PBE0-D3(BJ)/SMD//B3LYP-D4 with 12 explicit outer waters gives the solution-phase exchange [Ge(OH)5]⁻ + C2H5NO2 ⇄ [Ge(C2H4NO2)(OH)4]⁻ + H2O (solvent: water) (ligand, in any protonation state: glycinate) (remark: not checked against measurements, and ωB97M-V/SMD's mean absolute error on binding constants is 1.8 log units) a decadic logarithm of K_eq at 25 °C of 4.1. PBE0-D3(BJ)/SMD//B3LYP-D4 with no outer waters gives the aqueous conversion of [MoO4]²⁻ to [MoO3(C3H2O4)(H2O)]²⁻ by uptake of one neutral C3H4O4 molecule (ligand, in any protonation state: malonate) (remark: not checked against measurements, and ωB97M-V/SMD's mean absolute error on binding constants is 8.1 log units) a decadic logarithm of K_eq at 25 °C of 3.6. ωB97M-V/SMD//B3LYP-D4 with 12 explicit outer waters plus a DLPNO-CCSD(T) correction found without them predicts that the substitution step from [Hf(OH)4(H2O)2] + H3PO4 to [Hf(HPO4)(OH)2(H2O)3] + H2O in water (ligand, in any protonation state: phosphate) (remark: not checked against measurements, and ωB97M-V/SMD's mean absolute error on binding constants is 1.8 log units) has a decadic logarithm of K_eq at 25 °C of 9.7. ωB97M-V/SMD//B3LYP-D4 with 12 explicit outer waters gives the aqueous equilibrium [Hf(OH)6]²⁻ + C2H5NO2 ⇌ [Hf(C2H4NO2)(OH)5]²⁻ + H2O (ligand, in any protonation state: glycinate) (remark: not checked against measurements, and ωB97M-V/SMD's mean absolute error on binding constants is 1.8 log units; a structure keeps a stray imaginary mode) a decadic logarithm of K_eq at 25 °C of 4.2 and a standard-state reaction Gibbs free energy (25 °C) of -24.2 kJ mol⁻¹. ωB97M-V/SMD//B3LYP-D4 with 12 explicit outer waters gives the solution-phase exchange [TeO(HO2)(OH)4]⁻ + H2O2 ⇄ [TeO(HO2)2(OH)3]⁻ + H2O (solvent: water) (ligand, in any protonation state: peroxide) (remark: not checked against measurements, and ωB97M-V/SMD's mean absolute error on binding constants is 1.8 log units) a decadic logarithm of K_eq at 25 °C of 1.4 and a standard-state reaction Gibbs free energy (25 °C) of -7.9 kJ mol⁻¹. LC-ωPBE-D3(BJ)/SMD//B3LYP-D4 with no outer waters predicts that the substitution step from [WO2(C3H3O4)(OH)(H2O)] + C3H4O4 to [WO2(C3H3O4)2(H2O)] + H2O in water (ligand, in any protonation state: malonate) (remark: not checked against measurements, and ωB97M-V/SMD's mean absolute error on binding constants is 8.1 log units) has a decadic logarithm of K_eq at 25 °C of -4.2. r²SCAN-D4/SMD//B3LYP-D4 with 12 explicit outer waters predicts that the aqueous equilibrium [WO3(OH)]⁻ + C2H2O4 ⇌ [WO2(C2O4)(OH)(H2O)]⁻ (ligand, in any protonation state: oxalate) (remark: not checked against measurements, and ωB97M-V/SMD's mean absolute error on binding constants is 1.8 log units; a structure keeps a stray imaginary mode) has a decadic logarithm of K_eq at 25 °C of 10.2. ωB97M-V/C-PCM//B3LYP-D4 with no outer waters predicts that the substitution step from [NbOF3(H2O)2] + HF to [NbF4(OH)(H2O)] + H2O in water (remark: not checked against measurements, and ωB97M-V/SMD's mean absolute error on binding constants is 8.1 log units) has a decadic logarithm of K_eq at 25 °C of 2.3. LC-ωPBE-D3(BJ)/SMD//B3LYP-D4 with no outer waters and a literature proton hydration energy gives the aqueous equilibrium [VO2(H2O)4]⁺ + Cl⁻ + H⁺ ⇌ [VOCl(OH)(H2O)3]⁺ + H2O (remark: not checked against measurements, and ωB97M-V/SMD's mean absolute error on binding constants is 8.1 log units) a decadic logarithm of K_eq at 25 °C of 3.6. DLPNO-CCSD(T)/CBS//B3LYP-D4 plus ωB97M-V/SMD solvation with no outer waters gives the aqueous equilibrium [Sb(OH)4]⁻ + C6H6O2 ⇌ [Sb(C6H4O2)(OH)2]⁻ + 2 H2O (ligand, in any protonation state: catecholate) (remark: not checked against measurements, and ωB97M-V/SMD's mean absolute error on binding constants is 8.1 log units) a decadic logarithm of K_eq at 25 °C of 10.9. ωB97M-V/C-PCM//B3LYP-D4 with no outer waters and a literature proton hydration energy predicts that the H⁺-consuming reaction of aqueous [GeCl(OH)4]⁻ with Cl⁻ yielding [GeCl2(OH)3]⁻ + H2O (remark: not checked against measurements, and ωB97M-V/SMD's mean absolute error on binding constants is 8.1 log units) has a decadic logarithm of K_eq at 25 °C of 2.1. r²SCAN-D4/SMD//B3LYP-D4 with no outer waters gives [NbO(OH)3(H2O)2](aq) + C6H8O7 ⇌ [Nb(C6H6O7)(OH)3](aq) + 3 H2O (ligand, in any protonation state: citrate) (remark: not checked against measurements, and ωB97M-V/SMD's mean absolute error on binding constants is 8.1 log units) a decadic logarithm of K_eq at 25 °C of 9.6.